formula  space group  system  method  result  lab value
GeSe2  P-3m1  no spin  r2SCAN+rVV10  computed energy band gap 0.00 eV  GeSe2 (amorphous): optical gap 2.18 eV (298 K, Tauc gap)
HfZnSi2  Pmm2  -  r2SCAN  cell volume per atom 16.0 Å3/atom  -
Mn2Fe2OsF15  C2/c  transition: Néel  HSE06 fit to orders  Néel temperature in the mean-field approximation from a fit to HSE06 energies of magnetic configurations 381 K; HSE06 Weiss constant from a fit to ordered spin states -392 K; width of the magnon spectrum from mapping HSE06 energies of magnetic orders onto a spin model 50 meV; spin-wave velocity vsw from exchange constants fitted to magnetic orders in HSE06 14.4 km s⁻¹  -
AgGa2As  Cmc21  -  r2SCAN+rVV10  theoretical density 6.62 g/cm3; formation energy ΔEcp relative to the most competing phases 43 meV atom⁻¹; cohesive energy of the solid 3.26 eV per atom; N(EF) 0.16 per eV per atom  -